DFT results

Na₂Sr(CO₃)₂ (space group #148) by r2SCAN -> occupation n_2p per C atom 1.4, occupied C 2p band center relative to the valence band maximum -5.84 eV, occupation n_2p per O atom 4.9, occupied O 2p band center relative to the valence band maximum -2.94 eV
CsSnS₃ (space group #2) by r2SCAN+rVV10 -> C11 77.9 GPa, C12 10.4 GPa, C13 30.8 GPa, C22 15.7 GPa, C23 14.1 GPa, C33 47.8 GPa
K2EuTa5O15 (space group Pbam) by r2SCAN -> effective mass of electrons along the crystallographic c axis 10 m0
C₈H₁₅AlN₄O₈P₂ (space group #2) by r2SCAN+rVV10 -> me* (24° from [110]) 6.0 m0, me* (21° from c*) 11 m0, me* (11° from [11̄0]) 19 m0